Compound	Case	Theory	Remark	Result
CH$_2$N adsorbate on Ir(111)	-	r²SCAN+rVV10//rev-vdW-DF2	the same calculation in rev-vdW-DF2 missed its lab check	formation energy referenced to gas-phase CH$_4$, NH$_3$ and H$_2$ 1.06 eV
SiH$_3$SiH$_2$ on Si-terminated tetragonal MoSi$_2$(112) with 7.3 preadsorbed O atoms per nm²	lateral cell area: 1.24 nm²	r²SCAN+rVV10//rev-vdW-DF2	the same calculation in rev-vdW-DF2 missed its lab check on clean surfaces; the surface itself rearranges; the layer rearranges into a lower form than its reference; the layer has a lower arrangement that the search missed; may include a further rebuilding of the surface	E$_{form}$ using SiH$_4$ gas and H$_2$ gas as references -0.71 eV; change in adsorption energy relative to the clean surface (positive = weaker binding) 0.25 eV
SiC adsorbed on Si-terminated PtSi(011) (axes b < a < c)	-	rev-vdW-DF2	this method missed its lab check	formation energy referenced to gas-phase CH$_4$, SiH$_4$ and H$_2$ 2.58 eV
Co(PF3)2 adsorbed on Co/Si-terminated CoSi2(110)	-	optB88-vdW//rev-vdW-DF2	the same calculation in rev-vdW-DF2 missed its lab check	formation energy ΔE$_f$ with respect to solid cobalt and gaseous HF, PH$_3$ and H$_2$ -5.39 eV
cyclo[CH2CHCHCHCHCHCHCH] adsorbed on Al-terminated θ-CuAl2(001)	-	rev-vdW-DF2	this method missed its lab check	E$_{form}$ using CH$_4$ gas and H$_2$ gas as references 8.03 eV
CH$_3$C(CH$_3$)NC(CH$_3$)N adsorbate on Cu(111)	-	r²SCAN+rVV10//rev-vdW-DF2	the same calculation in rev-vdW-DF2 missed its lab check	formation energy referenced to gas-phase CH$_4$, NH$_3$ and H$_2$ 5.65 eV
Ru(CH$_3$C(O)CHC(CH$_2$)O) surface species on the (10$\bar{1}$5) facet of Ru	-	rev-vdW-DF2	this method missed its lab check	formation energy ΔE$_f$ with respect to solid ruthenium and gaseous CH$_4$, H$_2$O and H$_2$ 3.36 eV
CH$_3$CH$_2$CH adsorbate on Rh(211)	-	optB88-vdW//rev-vdW-DF2	the same calculation in rev-vdW-DF2 missed its lab check	E$_{form}$ using CH$_4$ gas and H$_2$ gas as references 1.44 eV
SiI$_2$CH$_3$ adsorbate on Mo(110)	-	RPBE//rev-vdW-DF2	the same calculation in rev-vdW-DF2 missed its lab check	energy of formation from CH$_4$(g), SiH$_4$(g), HI(g) and H$_2$(g) -1.23 eV
oxygen vacancy near the a-ZrO$_2$/a-Al$_2$O$_3$ interface	d = 0.1 Å from interface 1 into a-Al$_2$O$_3$, first shell 1 Al / 2 Zr, E$_F$ = E$_V$ (a-ZrO$_2$), μ ref. O$_2$ molecule	HISS	one site in one model; the defect moves or rebonds away from this site; not checked against measurements	ΔH$_f$ (q = +1) 0.79 eV
one added water molecule (whole or as two hydroxyls) in amorphous InGaZnO4 of low density (4.75 g/cm³)	at a site beside a void where it rests at charge 0 as two hydroxyls, with O bonded to Zn at 2.00 Å, In at 2.30 Å, In at 2.51 Å, and O bonded to Zn at 2.01 Å, In at 2.19 Å, Fermi level at the conduction band minimum, against water vapour	HSE06 (relaxed in HSE06)	a learned potential made the glass; not checked against measurements, and a related check on crystals missed; without dispersion; one site in one model	charged-state formation energy (q = 0) -0.90 eV
Al/Ir-terminated IrAl(110) with adsorbed CH$_3$N(CH$_2$)CH$_3$	-	optB88-vdW//rev-vdW-DF2	the same calculation in rev-vdW-DF2 missed its lab check	formation energy referenced to gas-phase CH$_4$, NH$_3$ and H$_2$ 1.79 eV
SiH$_2$ adsorbed on the Si-terminated C54 TiSi$_2$(111) surface	-	optB88-vdW//rev-vdW-DF2	the same calculation in rev-vdW-DF2 missed its lab check	E$_{form}$ using SiH$_4$ gas and H$_2$ gas as references -0.24 eV
CH$_3$NH on Mo/N-terminated β-Mo$_2$N(001)	-	r²SCAN+rVV10//rev-vdW-DF2	the same calculation in rev-vdW-DF2 missed its lab check	formation energy referenced to gas-phase CH$_4$, NH$_3$ and H$_2$ -0.14 eV
Al(C2H5)(MeCp) adsorbed on Al/Sc-terminated Al3Sc(111)	-	r²SCAN+rVV10//rev-vdW-DF2	the same calculation in rev-vdW-DF2 missed its lab check	formation energy with Al(s), CH$_4$(g) and H$_2$(g) as reference states 7.44 eV
adsorbed CH$_3$NC on the Al-terminated γ-TiAl(110) surface	-	optB88-vdW//rev-vdW-DF2	the same calculation in rev-vdW-DF2 missed its lab check	formation energy referenced to gas-phase CH$_4$, NH$_3$ and H$_2$ 1.76 eV
oxygen interstitial (O_i) in a-In-Ga-Zn-O with In:Ga:Zn = 1:3:6	at a site where it rests at charge 0 as a peroxide ion, with O bonded to Ga at 1.95 Å, Zn at 2.00 Å, Zn at 2.23 Å, and O bonded to In at 2.31 Å, In at 2.36 Å, Fermi level at the conduction band minimum, against ½O2	DD-PBE0	a learned potential made the glass; not checked against measurements, and a related check on crystals missed; one site in one model; includes a lasting rearrangement of the glass	charged-state formation energy (q = -2) -2.15 eV
CH3NH adsorbed on Si-terminated IrSi(011) (axes b < a < c)	-	optB88-vdW//rev-vdW-DF2	the same calculation in rev-vdW-DF2 missed its lab check	formation energy referenced to gas-phase CH$_4$, NH$_3$ and H$_2$ -0.12 eV
Al(Me-amd)Cl adsorbed on Al-terminated RuAl(100)	Me-amd: N,N'-dimethylacetamidinate	optB88-vdW//rev-vdW-DF2	the same calculation in rev-vdW-DF2 missed its lab check	E$_f$ [Al(s)/CH$_4$(g)/NH$_3$(g)/HCl(g)/H$_2$(g) references] 0.40 eV
CH_ad on the mixed Ni–Si termination of NiSi(111) already covered by Si adatoms at an areal density of 13.0 nm⁻²	lateral cell area: 1.16 nm²	RPBE//rev-vdW-DF2	the same calculation in rev-vdW-DF2 missed its lab check on clean surfaces	E$_{form}$ using CH$_4$ gas and H$_2$ gas as references 1.36 eV; change in adsorption energy relative to the clean surface (positive = weaker binding) 0.06 eV
N/Ti-terminated TiN(100) with adsorbed Ti(NH$_3$)F	-	rev-vdW-DF2	this method missed its lab check	formation energy ΔE$_f$ with respect to solid titanium and gaseous HF, NH$_3$ and H$_2$ -1.78 eV
O_i in a-In-Ga-O (In:Ga = 3:1)	at a site where it rests at charge 0 as a peroxide ion, with O bonded to In at 2.16 Å, In at 2.25 Å, In at 2.45 Å, and O bonded to Ga at 2.01 Å, In at 2.10 Å, Fermi level at the conduction band minimum, against ½O2	HSE06 (relaxed in HSE06)	a learned potential made the glass; not checked against measurements, and a related check on crystals missed; one site in one model	charged-state formation energy (q = 0) 0.73 eV; charged-state formation energy (q = -2) -0.38 eV
Al/Rh-terminated RhAl(110) with adsorbed Rh(CH$_3$)F$_5$	-	rev-vdW-DF2	this method missed its lab check; some starts fell apart, so it may be short-lived	formation energy ΔE$_f$ with respect to solid rhodium and gaseous CH$_4$, HF and H$_2$ 1.19 eV
Si vacancy near the interface of SiO2 on 4H-SiC(11-20)	3.8 Å into the 4H-SiC from interface 2, at a site bonded to 4 C, Fermi level at the VBM of 4H-SiC, against Si	DFT-HSE06	one site in one model; the defect moves or rebonds away from this site; not checked against measurements	ΔH$_f$ (q = +2) 4.11 eV; ΔH$_f$ (q = +1) 5.37 eV; ΔH$_f$ (q = 0) 7.41 eV